Mg-doped polar orthorhombic ZrO2 (Pca2₁) with Mg on 6.25% of cation sites and charge-compensating vacancies on 3.12% of O sites, biaxially strained (0%) (001) film, single Zr30Mg2O62 SQS, coherent polarization reversal by exchange of the polar and nonpolar spacer layers by DFT-r2SCAN (remark: not checked against measurements; the polar phase is strongly distorted) => energy barrier for polarization reversal 29.0 meV per formula unit, ΔE(reversed − initial), same dopant site occupancy 25.5 meV per formula unit, half the switched polarization along c 40.5 μC cm⁻²
HfSiO4 (amorphous), reaction Si-O + H2S → Si-SH + H-O of one molecule with one Si-O bond, mean from a sample of 2 typical bonds by r2SCAN on r2SCAN+rVV10 geometries (remark: barely checked against measurements; a learned potential made the glass; probably about 0.2 eV too low, to judge by coupled cluster on molecules; the search is unsure in glasses with a metal; the molecule may have easier ways to react; at some sites a higher saddle may lie on the way) => ΔE‡ (relative to the separated gas molecule and glass) 2.66 eV, reaction barrier measured from the molecule's most stable state beside the bond 2.24 eV
diamond cubic Si (space group Fd-3m), Se on Si's site next to interstitial F, net spin 0 μB at charge +1 and 1 μB at charge 0 by DD-r2SCAN (remark: it has rearranged away from the named sites) => mass-weighted structural difference ΔQ = (Σ mi ΔR_i²)^½ between charge states +1 and 0 2.07 amu^½ Å, peak atomic displacement for the +1/0 charge-state pair 0.39 Å
gaseous Y(NH2)(NEtMe)2, name: amidobis(ethylmethylamido)yttrium by G0W0@ωB97X-D3(BJ)//ωB97X-D3(BJ) (remark: not checked against measurements) => binding energy of occupied level 19 counted down from the HOMO, degenerate levels counted once 24.5 eV, binding energy of occupied level 20 counted down from the HOMO, degenerate levels counted once 26.5 eV, binding energy of occupied level 21 counted down from the HOMO, degenerate levels counted once 31.2 eV
4H-SiC, Sc(Si)-Mg(Si) associate, 4H polytype, charge +1, spin 2, on the hexagonal site of Si and the quasi-cubic site of Si, about Cs symmetry, nucleus: C with 2 Si at 1.82 Å, 1 Mg at 2.09 Å and 1 Sc at 2.16 Å, 3.3 Å from the atom with the most spin by r2SCAN on HSE06 geometries (remark: the ground state is unsure; in a test radical the isotropic part was over 25% off the all-electron value) => isotropic ¹³C hyperfine coupling constant 18.2 MHz, ¹³C anisotropic hyperfine parameter b (A∥ = a + 2b) 12.1 MHz
HF2⁻ attack on a MoO2(OH)-OMoO2OH cluster representing MoO3 with Mo–O bond rupture in aqueous medium, 1 further explicit water, [etchant] = 1 M, path with the metal binding the incoming group first by LC-ωPBE-D3(BJ)/SMD//B3LYP-D4 (remark: this method missed its lab check; includes the metal's uptake of water; the metal may hold too few waters; with so few waters the separated reactants lie too high, so the etchant seems too reactive; forms with a further bridge, which can be much lower, were left out) => Gibbs free energy change from the separated reactants to the product complex at 25 °C -32.8 kJ mol⁻¹
a-Ga2O3, hydroxyl's H at interstitial H (charge -1; with two electrons trapped on metals) by LAK on r2SCAN geometries (remark: such values missed their lab check, which had only other elements; a learned potential made the glass; some sites may ionize in a larger cell; most sites include a lasting rearrangement of the glass) => site-averaged ²H NMR quadrupolar coupling magnitude C_Q (34 sites) 0.234 MHz, minimum magnitude of the ²H quadrupolar coupling constant C_Q over 34 sites 0.112 MHz, maximum magnitude of the ²H quadrupolar coupling constant C_Q over 34 sites 0.308 MHz, spread (1 s.d.) in the absolute value of the nuclear quadrupole coupling constant C_Q of ²H among 34 sites 0.050 MHz, average of abs(C_Q) for hydrogen-2 over the 29 sites where the O it is bound to is bonded to 2 Ga 0.234 MHz, average of abs(C_Q) for hydrogen-2 over the 3 sites where the O it is bound to is bonded to 3 Ga 0.212 MHz
H-Ge(111) surface with each top Ge atom singly terminated, etch step (*Ge)2GeF2 + HCl(g) → (*Ge)GeClF2 + *GeH (HCl breaking the Ge-Ge back bond; once the site has reacted with 1 HF), in-plane cell area of 1.25 nm² by r2SCAN+rVV10 (remark: this method missed its lab check on barriers) => energy barrier from the adsorbed reactants to the transition state 1.60 eV, energy of the transition state with respect to the infinitely separated reactants 1.28 eV, ΔE‡_rev 1.46 eV
superlattice of alternating (001) layers of perovskite SrTiO3 and SrZrO3, 3/1 cation-layer sequence, fully relaxed, Pc symmetry, pseudocubic axes ordered a ≤ b by DFT (LDA) (remark: not checked against measurements; its symmetry isn't settled) => a-axis length 3.902 Å, b 3.902 Å, c lattice parameter 3.913 Å, volume per formula unit 59.59 Å3, mean angle subtended at a shared anion by adjacent octahedral cations 166.2 degrees, greatest deviation of any interaxial angle from 90° 0.1 degrees
bare (111)-oriented gold surface, ordered monolayer of the sulfonic acid C10H5F17O3S (R-SO3H → RSO3* + ½ H2, R = 1H,1H,2H,2H-perfluorodecyl), 2.75 molecules/nm², 1 per cell by optB88-vdW on rev-vdW-DF2 geometries (remark: not checked against measurements; noisy by about 0.05 eV; without the herringbone reconstruction) => surface work function prior to functionalisation 5.49 eV
RhCl(CO)2* on C2H5-precovered Rh(111), 5.0 C2H5 nm⁻², A = 1.01 nm² by rev-vdW-DF2 (remark: this method missed its lab check on clean surfaces; the layer rearranges into a higher form than its reference, and a lower one may exist) => adsorbate binding energy (negative = attractive) -2.34 eV, weakening of adsorption relative to the clean surface (positive if weaker) 1.24 eV
indium gallium oxide (amorphous, 1 In per 1 Ga), O atom (bonded to 4 In; 2.85 Å from the defect) at an O vacancy holding one H (charge -1; as H on metal; the missing O was bonded to 3 In and 1 Ga; nearest metals Ga at 1.9 Å, In at 2.4 Å, In at 2.6 Å, In at 2.7 Å and In at 3.1 Å) by HSE06 on r2SCAN geometries (remark: such values missed their lab check; a learned potential made the glass; it may ionize in a larger cell; metals trap two of the electrons, and in HSE06 such forms are almost never as stable as charge +1; includes a lasting rearrangement of the glass) => ¹⁷O QCC (C_Q) -2.60 MHz
gas-phase dissociative electron attachment e⁻ + MnCp(CO)(CNMe) → MnCp(CO) + CNMe⁻ (as loosely held pieces), CNMe: methyl isocyanide by PBE0-D3(BJ)//ωB97X-D3(BJ) (remark: not checked against measurements; a ground state's spin is unsure) => 0 K thermochemical limit for the reaction 1.46 eV
bare (111)-oriented palladium surface, C atom (bonded to H, O and 2 C) of intact adsorbed iPrOH, surface concentration Γ = 0.95 nm⁻² by r2SCAN ΔSCF on r2SCAN+rVV10 geometries (remark: not checked against measurements) => core-level C 1s binding-energy shift (relative to C bonded to H, O and 2 C in gaseous iPrOH, after adding the adsorbate-free surface's work function) -0.65 eV, initial-state part of the C 1s shift (relative to C bonded to H, O and 2 C in gaseous iPrOH, after adding the adsorbate-free surface's work function) 1.46 eV, final-state (screening) part of the C 1s shift (relative to C bonded to H, O and 2 C in gaseous iPrOH, after adding the adsorbate-free surface's work function) -2.11 eV
IrSi (space group Pnma), free-standing 1.26 nm thick (001) film, 16 atomic layers, both faces Si-terminated and cut 0.89 Å above the next Ir layer, 300 K, current along [010] by RPBE on rescaled r2SCAN geometries (remark: not checked against measurements) => ballistic-limit G/W (chemical potential shift Δμ = -0.2 eV) 9.92 G₀/nm, ballistic-limit G/W (chemical potential shift Δμ = -0.1 eV) 9.53 G₀/nm, ballistic-limit G/W (chemical potential shift Δμ = +0.1 eV) 11.9 G₀/nm, ballistic-limit G/W (chemical potential shift Δμ = +0.2 eV) 11.5 G₀/nm
amorphous In-Ga-Zn oxide (In:Ga:Zn = 2:1:3), In atom (bonded to 6 O; 2.81 Å from the defect) at interstitial H (charge -1; as a hydroxyl; nearest metals Zn at 2.3 Å, Zn at 2.4 Å, Zn at 2.5 Å, Zn at 2.6 Å and In at 2.8 Å) by HSE06 on r2SCAN geometries (remark: such values missed their lab check, which had only other elements; a learned potential made the glass; metals trap two of the electrons, and in HSE06 such forms are almost never as stable as charge +1; includes a lasting rearrangement of the glass; the sign means little, as η is near 1) => C_Q (e²qQ/h) of ¹¹⁵In -149 MHz